DFT results

bare (0001) surface of β-Si₃N₄, etch step CCl4(g) → CCl3 (near the surface, with no covalent bond to it) + Cl (on 1 Si), where the CCl3 is held as a cation (CCl4 breaking its C-Cl bond), 1.50 nm² surface cell; rev-vdW-DF2//r²SCAN+rVV10 (remark: not checked against measurements; the surface is metastable, as it has a lower form); E_ads = E(surface + reactant) − E(surface) − E(reactant) -0.86 eV; ΔE_rxn from isolated reactants to product -1.01 eV
HfO₂:Gd (Pca2₁, 6.25% cation-site substitution, 1.56% of O sites vacant for charge balance), Hf₃₀Gd₂O₆₃ SQS (one configuration), (111) film, in-plane strain 0% biaxial, single domain, long axis labelled 1, polarization axis labelled 3 with its sense taken from the fluorite parent; DFT-PBEsol (remark: not checked against measurements); elastic constant C44 85 GPa; elastic constant C55 79 GPa; elastic constant C66 117 GPa
gas-phase reaction GaCl2(acac) → GaCl(acac) + Cl, acac: acetylacetonato; ωB97M-V//PBE0-D3(BJ) (remark: not checked against measurements); bond dissociation enthalpy (BDE) at 298 K 438.6 kJ mol⁻¹; free energy change ΔG for the reaction at 298 K, 1 bar 395 kJ mol⁻¹; free energy change ΔG for the reaction at 500 K, 1 bar 365 kJ mol⁻¹; free energy change ΔG for the reaction at 700 K, 1 bar 335 kJ mol⁻¹
F-terminated m-HfO₂(1̄11) (18.3 F nm⁻²), C atom (bonded to H, O and 2 C) of intact adsorbed iPrOH, adsorption density 0.76 nm⁻²; r²SCAN on r²SCAN+rVV10 geometries (remark: the surface is metastable, as it has a lower form; a bond of the surface opens); ground-state partial charge on C from Bader analysis 0.40 e; Q_Bader of C (final state, incl. core-hole charge) -0.62 e; Bader electrons gained by the adsorbate upon core-hole creation (overestimates the charge transfer) 0.12